Calculated properties

orthorhombic scandium zinc nitride Sc3ZnN in Cmmm, No. 65; r²SCAN; colour CIELAB (L*) 74; colour CIELAB (a*) -3; colour CIELAB (b*) 1; colour CIELAB (C*) 3
hexagonal intermetallic LaPd6Al4 in P-6m2, No. 187; r²SCAN; interband ε2 (3 eV) 11; interband ε2 (5 eV) 7.0
tetragonal Rb2CuBr2Cl4 in I4/mmm, No. 139; r²SCAN+rVV10; energy of formation -1.28 eV/atom
CuInTiSe3 in P21/m; r²SCAN; quadrupole coupling size (In) 73.5 MHz; highest NQR line (In) 12.2 MHz; field gradient Vzz (Ti) -2.44 ×10²¹ V/m²; field gradient's asymmetry (Ti) 0.08; quadrupole coupling size (Ti) 14.6 MHz; highest NQR line (Ti) 3.12 MHz
Mn2CrSe4 in P-1; r²SCAN; mean Bader charge (Mn) 1.16 e; mean Bader charge (Cr) 1.24 e; mean Bader charge (Se) -0.89 e
Heusler Ru2NbGa; r²SCAN; interband onset 0.38 eV; sunlight absorbed by an opaque piece 46 %; daylight through a 10 nm film 13 %; mean interband ε2 from 800 to 2500 nm 11
Ni5GeS2 in I4/mmm; r²SCAN+rVV10; energy of formation -0.38 eV/atom
monoclinic yttrium cobalt silicide YCoSi2 in P21/m, No. 11; r²SCAN; states at the Fermi level per eV per atom of its element (Y 4d) 0.47; states at the Fermi level per eV per atom of its element (Co 3d) 0.49; states at the Fermi level per eV per atom of its element (Si 3p) 0.18
tetragonal intermetallic Ta4Ru5Ga in P4/mmm, No. 123; r²SCAN; states at Fermi level with spin-orbit coupling 0.62 per eV per atom
PtSi in R-3m; r²SCAN; permittivity at 633 nm (ε1) -7.4; permittivity at 633 nm (ε2) 14
triclinic C16H18Cl2N2OZn in P-1, No. 2; r²SCAN+rVV10; mean electron mass 14.00 m_e
tetragonal intermetallic Ca3Mg2In in P4/mmm, No. 123; r²SCAN; plasma frequency 4.95 eV; rms Fermi velocity 6.95 ×10⁵ m/s; resistivity times mean free path 14.8 ×10⁻¹⁶ Ω m²; lowest plasma frequency 4.40 eV; highest plasma frequency 5.21 eV; resistivity times mean free path along best axis 13.2 ×10⁻¹⁶ Ω m²